When Cs2NaTaTe2Se2 [C2] is calculated with r2SCAN, the hole effective mass (harmonic mean over directions) is 1.014 m₀, the frequency of the highest optical mode at Γ in the computed cell is 278.5 cm^-1 and the energy of mixing ΔE_mix (reference states: Cs2NaTaSe4 and Cs2NaTaTe4, both in space group I-42m) is -0.961 meV atom⁻¹.
When CsMgCuSe2 [Cmme] is calculated with PBEsol, the G_H is 11.33 GPa, the Hill-averaged Young's modulus is 29.07 GPa, the ν_VRH is 0.283, the longitudinal wave speed c_L in a polycrystal is 2.872 km s⁻¹, the polycrystalline transverse sound velocity is 1.580 km s⁻¹ and the Debye temperature Θ_D from the average sound velocity is 173.3 K.
We ran r2SCAN+D4 on ordered In0.5Ga0.5N [Cm] and found that its average volume per atom is 13.3 Å³ per atom.
When ordered AlP0.2As0.6Sb0.2 [Imm2] is calculated with optB86b-vdW (remark: doubtful), the hole effective mass (harmonic mean over directions) is 0.268 m₀.
When Hf2ZrTa3Mn6 [Cmmm] is calculated with optB86b-vdW (remark: doubtful: it includes the strain energy of another functional's geometry), the ΔE_f is -0.24 eV per atom.
When TiMoCu [P4/nmm] (+0.75% (100) biaxial strain) is calculated with r2SCAN, the average volume per atom is 14.6 Å³ per atom.
We ran r2SCAN on SrIr3Ga2 [P6/mmm] and found that its average volume per atom is 17.7 Å³ per atom.
We ran PET-OMAD-S (machine-learned potential) on Nb4V3Mo2 [P-3m1] and found that its bulk modulus is 174 GPa.
We ran PBEsol on HfThCl8 [I-4m2] and found that its frequency of the lowest Γ-point optical mode (negative values denote imaginary frequencies) is 31.13 cm^-1, its average high-frequency dielectric constant is 4.237, its zero-frequency electronic refractive index (directional average) is 2.058 and its Δn (n_e − n_o) is -0.138.
We ran HSE06 on Ti2WAl5 [Pmm2] and found that its DOS near E_F (about ±0.2 eV) is 0.334 states/eV per atom, its G_H is 77.29 GPa, its Hill-averaged Young's modulus is 194.6 GPa, its ν_VRH is 0.259, its longitudinal wave speed c_L in a polycrystal is 6.543 km s⁻¹ and its polycrystalline transverse sound velocity is 3.733 km s⁻¹.
When ZnIn2SiO6 [R-3] is calculated with PBEsol, the elastic stiffness constant C33 is 256.6 GPa, the elastic stiffness constant C44 is 60.45 GPa, the ν_VRH is 0.305, the longitudinal wave speed c_L in a polycrystal is 6.237 km s⁻¹, the polycrystalline transverse sound velocity is 3.303 km s⁻¹ and the Debye temperature Θ_D from the average sound velocity is 503.8 K.
We ran PBEsol on Mg5S4Te [I-4] and found that its average volume per atom is 24.4 Å³ per atom.